Calculated properties

| compound | space group | case | theory | remark | result |
|---|---|---|---|---|---|
| rutile GeO₂ | - | germanium-site iridium (Ir_Ge), charge 0, spin 1/2, about D2h symmetry, nucleus: Ge with 6 O at 1.88 to 1.91 Å, 3.44 Å from the atom with the most spin, mean of 4 alike | DD-PBE0 on HSE06 geometries | the isotropic part lacks core polarization | isotropic ⁷³Ge hyperfine coupling a 0.87 MHz; axial ⁷³Ge hyperfine coupling b (A∥ = a + 2b) -0.04 MHz |
| Pca2_1 HfO₂ (111) slab in vacuum (6 cation layers) | - | polar axis c, with 1 × (OH⁻ added on the positive face and H⁺ added on the negative face), doped with 1 La for Hf and 1 interstitial H per 45 Å² cell, dopants in the outermost cation layer at the polarization's positive face | LDA on r2SCAN+rVV10 geometries | not checked against measurements; includes a lasting rearrangement of the host; sensitive to the arrangement of H | change on doping in the vacuum-level step (polarization's positive face minus polarization's negative face) -0.75 eV |
| thermal ALD of Ir on Ir(111) from Ir(CH2CHCH2)(CO)3, then O3 | - | doses: 10 Pa for 2 s then 100 Pa for 10 s, with 5 s purges | a mean-field microkinetic model on rev-vdW-DF2 (worse than guessing on published processes) | this model missed its lab check; the model has no sink for the precursor's carbon, so any that stays limits growth; saturation is unsure, as dense layers rebuild the surface; rests on which adsorbates are assumed to crowd each other; the precursor may go on decomposing, so the real window may end far lower; the film may be impure; the window has gaps | lowest temperature of the ALD window (scanned from 50 to 400 °C) 50 °C |
| amorphous In-Zn oxide (In:Zn = 2:1) | - | In atom (bonded to 6 O; 3.49 Å from the defect) at an O vacancy with one H 3.3 Å away (charge -1; as H on metal; the missing O was bonded to 3 In and 1 Zn; the metals nearest to the vacant site are In at 1.8 Å, In at 1.9 Å, In at 2.0 Å, In at 3.4 Å and In at 3.5 Å) | r2SCAN | not checked against measurements; a learned potential made the glass; metals trap two of the electrons, and in HSE06 such forms are almost never as stable as charge +1; without the cell's charged background, about 0.2 eV higher per unit of positive charge; with the core hole its sign may differ | initial-state In 1s binding-energy shift (relative to its element's mean in the defect-free film) 0.13 eV; initial-state In 1s binding-energy shift (relative to the same atom without the defect) 0.19 eV |
| AlN(101̄0) surface carrying 8.6 adsorbed fluorine atoms per nm², with no adsorbates beforehand | - | reaction 1/2 F2(g) → F(surface), 0.93 nm² cell | RPBE//r2SCAN+rVV10 | not checked against measurements; a rebuilt layer, which a real surface needn't reach | mean reaction energy (from 6.5 per nm² up to this coverage) -2.91 eV |
| atomic H adsorbed on Al-terminated Al3Ta(110) precovered with 10.0 C per nm² | - | 1.4 nm² cell | RPBE//rev-vdW-DF2 | the same calculation in rev-vdW-DF2 missed its lab check on clean surfaces; the surface itself rearranges; the layer rearranges into a lower form than its reference; may include a further rebuilding of the surface | formation energy (against H2(g)) -0.28 eV; change in adsorption energy from the clean surface (positive if weaker) -0.42 eV |
| N₂O adsorbed on Cl-terminated Si(111), with one Cl on each top Si atom | - | coverage 0.87 per nm², intact | ωB97M-V//r2SCAN+rVV10 | not checked against measurements | adsorption energy (negative if bound) -0.15 eV |
| bare GaN(101̄0) surface | - | ordered monolayer of the thiol C6HF5S (R-SH → RS* + H*, R = pentafluorophenyl, H* on a surface anion), 2.43 molecules per nm², 2 per cell | r2SCAN+rVV10 on rev-vdW-DF2 geometries | not checked against measurements | reaction energy per molecule (from the uncoated surface and the gas, negative if favourable) -3.44 eV |
| GaF₃(011̄2), fivefold site | - | reaction Ga(OiPr)* + F* + iPrOH(g) → Ga(OiPr)2* + HF(g) at a top Ga atom (originally bonded to 5 F), 2.01 nm² cell | RPBE//r2SCAN+rVV10 | not checked against measurements; a state may be metastable | reaction energy of the ligand's uptake 1.41 eV |
| α-cristobalite SiO2(101) with 4.9 single silanols per nm² | - | band of the torsion of OH bonded to Si (one mode per cell) at the reacting site before the step O-HfI3* + H → O-HfI2* + HI (earlier: HfI4 binds at O-H and loses I as HI), 1.6 nm² cell | PBEsol | not checked against measurements; rough, from few k-points | infrared intensity (per cell, summed over both in-plane directions) 81 km/mol |
| reaction TiCpCl3(g) + 7/2 SiH4(g) → TiSi2(s) + 3/2 SiCl2(g) + 5/2 C2H2(g) + 7 H2(g) | - | - | rev-vdW-DF2 | this method missed its lab check, putting depositions too far uphill | electronic reaction energy 7.74 eV; reaction free energy with each gas at 1 bar (200 °C) 3.12 eV; reaction free energy with each gas at 1 bar (300 °C) 2.27 eV; reaction free energy with each gas at 1 bar (400 °C) 1.40 eV |
| InN | P6₃mc | wurtzite structure, in shear on (10-10) along [-12-10], other stresses relaxed | HSE06 on r2SCAN geometries | on a coarse k-mesh that may miss the band edges | band gap (at r2SCAN's highest stress) 0.29 eV |
| loss of one H atom from adsorbed CH₂CH to the Al/Ru-terminated RuAl(110) surface, leaving CH₂C* and H* | - | - | harmonic transition-state theory on r2SCAN+rVV10//rev-vdW-DF2 | the same calculation in rev-vdW-DF2 missed its lab check on barriers; the slab's lower magnetic state isn't used | log10 of the forward rate constant in s⁻¹ (200 °C) 11.0; log10 of the forward rate constant in s⁻¹ (300 °C) 11.4; log10 of the forward rate constant in s⁻¹ (400 °C) 11.8; log10 of the backward rate constant in s⁻¹ (300 °C, per site at unit coverages) 5.5 |
| 4H-SiC | P63mc | Cl on C's site next to Mg on Si's site, 4H polytype, charge 0, C1 symmetry | HSE06 at r2SCAN's lattice | - | mean distance from Mg to 3 C neighbours (for the defect's Mg) 2.021 Å |
| In₃AlAs₄ | P4̄3m | interstitial silver atom (Agᵢ), an ordered alloy, in the growth that favours it most, with chemical potentials relative to the elements of 0 eV for Ag | r2SCAN+rVV10 with HSE06 band edges | a lower state may be missing; not checked against measurements | formation energy with Fermi level at valence band top (charge +1) 0.65 eV; formation energy with Fermi level in mid gap 1.17 eV |
| splitting of CH₃OH* into CH₃* and OH* on the (110) face of molybdenum with preadsorbed iodine at 6.2 × 10¹⁴ cm⁻² | - | 1.12 nm² cell | harmonic transition-state theory on optB88-vdW//rev-vdW-DF2 | the same calculation in rev-vdW-DF2 missed its lab check on clean surfaces' barriers; only an estimate, as no saddle converged | log10 of the forward rate constant in s⁻¹ (200 °C) 3.7; log10 of the forward rate constant in s⁻¹ (300 °C) 5.5; log10 of the forward rate constant in s⁻¹ (400 °C) 6.8; log10 of the backward rate constant in s⁻¹ (300 °C, per site at unit coverages) -5.4; log10 of the reaction probability per collision from the gas (300 °C, if the layer doesn't block it) -6.5 |
| otherwise clean InAs(001)-β2(2×4) | - | reaction AsH2C(CH3)3(g) + Cl* → AsHC(CH3)3* + HCl(g) (exchange with a surface group; the molecule's H atom bonds to the surface group's Cl atom, and the rest of the molecule stays on the surface) at a surface In atom at the trench's edge, a neighbouring As bears H, 2.96 nm² cell | r2SCAN+rVV10 | the saddle may be that of another motion | H-Cl distance at the transition state (a bond that the reaction forms) 1.31 Å; As-H distance at the transition state (a bond that the reaction breaks) 3.11 Å; In-Cl distance at the transition state (a bond that the reaction breaks) 3.00 Å; lower bound on the transition state's imaginary frequency 149 cm-1 |
| β-Ga₂O₃ | - | gallium-site niobium (Nb_Ga), octahedral Ga site, charge +1, 1 unpaired electron, no free-carrier scattering, 1e20 defects/cm³, averaged over directions | r2SCAN + T-matrix and Boltzmann transport | this method missed its lab check on dopants that give free carriers; the defect's scattering is probably a little low; leaves out scattering by the defect's spin or reorientation | lattice thermal conductivity at 200 K 27.3 W/(m K); lattice thermal conductivity at 400 K 12.5 W/(m K); lattice thermal conductivity at 600 K 8.21 W/(m K) |
| amorphous In-Ga-Zn-O (In:Ga:Zn = 3:1:1) | - | In atom (neighbours O at 2.14, 2.15, 2.20, 2.20 and 2.31 Å; H at 1.89 Å; nearest metal Zn at 3.05 Å; 1.89 Å from the defect) at interstitial H (charge -1; as H on metal; nearest metals In at 1.9 Å, In at 2.2 Å, Ga at 2.8 Å, Zn at 2.9 Å and In at 2.9 Å) | HSE06 on r2SCAN geometries | such values missed their lab check, which had only other elements; a learned potential made the glass; usually not the lowest form at this charge | quadrupole coupling C_Q of ¹¹⁵In 224 MHz; field-gradient asymmetry η 0.64 |
| wurtzite CdS | P6₃mc | cadmium-site lead (Pb_Cd) | r2SCAN+rVV10 with HSE06 band edges | spin-orbit coupling matters here, and is left out | transition level above valence band (+2/+1) 0.36 eV; transition level below conduction band (+2/+1) 1.86 eV; transition level above valence band (+1/0) 0.85 eV; transition level below conduction band (+1/0) 1.38 eV |
| heavily carbon-doped InN (P63mc, 6.25% of the indium replaced, 2.0×10²¹ dopant atoms/cm³) | - | periodic array of neutral dopants, at the undoped r2SCAN lattice, site symmetry m, no spin-orbit coupling | LAK on r2SCAN geometries | not checked against measurements; the host is distorted throughout the cell | dopant scattering potential for electrons (rms matrix element times cell volume, between states 0.55 Å⁻¹ apart and 1.44 eV from the band edge) 56 eV Å³ |
| gaseous CClBr2I | - | name: dibromochloroiodomethane | binary-encounter-Bethe (BEB) theory on G0W0 levels//ωB97X-D3(BJ) | this method missed its lab check | peak total electron-impact ionization cross section 19.1 Å² |
| polar orthorhombic (Pca21) ZrO2 with uncompensated vacancies on 1.56% of the O sites | - | (111) film at -2% biaxial strain, Zr32O63 cell, uniform polarization reversal with oxygen crossing the cation planes, through Pbcm | HSE06 on r2SCAN+rVV10 geometries | not checked against measurements | switching barrier 137.9 meV per formula unit |
| gas-phase dissociative ionization e⁻ + TeH(SMe) → TeH + SMe⁺ (rearranged) + 2 e⁻ | - | - | ωB97M-V//ωB97X-D3(BJ) | not checked against measurements | thermochemical threshold energy at 0 K 9.87 eV |